DFT results

lanthanum gallium selenide (LaGaSe2) (P21) | MACE-MPA-0 (machine-learned potential) (remark: without LO-TO splitting) | highest optical phonon frequency at Γ: 187 cm^-1
B4 magnesium selenide, (10-10)-plane biaxial strain: -4.5% | r2SCAN meta-GGA (remark: without LO-TO splitting) | highest optical phonon frequency at Γ: 306 cm^-1
Ba2CN2Cl2 (C2/m) | PET-OMAD-S (machine-learned potential) (remark: without LO-TO splitting) | highest optical phonon frequency at Γ: 1974 cm^-1
zirconium molybdenum nitride (ZrMoN) (P4/nmm), P = 12 GPa | DFT (PBEsol) (remark: without LO-TO splitting) | highest optical phonon frequency at Γ: 607 cm^-1
La2Rh (R-3m) | PET-OMat-S (machine-learned potential) (remark: without LO-TO splitting) | highest optical phonon frequency at Γ: 126 cm^-1
gold indium telluride (AuInTe4) (C2/m), (001)-plane biaxial strain: +3% | r2SCAN meta-GGA (remark: doubtful: the cell's symmetry or starting geometry may have kept it from a lower structure; without LO-TO splitting) | highest optical phonon frequency at Γ: 142 cm^-1
BeCd4SSe4 (R3m) | PET-OMat-S (machine-learned potential) (remark: without LO-TO splitting) | highest optical phonon frequency at Γ: 512 cm^-1
intermetallic Ag2In (Cmcm), (001)-plane biaxial strain: -1.5% | r2SCAN meta-GGA (remark: doubtful: the k-mesh, or the interpolation on it, may be too coarse; without LO-TO splitting) | highest optical phonon frequency at Γ: 157 cm^-1